First-principles data

With DFT (r2SCAN), we obtain for iron at an interstitial site (Feᵢ) in monoclinic Zr₁₃N₁₅ (C2/m) a binding energy for single-Fe insertion of -0.19 eV, a change in cell volume induced by one extra iron atom of -4.2 Å³ and a total magnetic moment of the cell with one extra Fe atom relative to the pristine cell of 3.6 μB.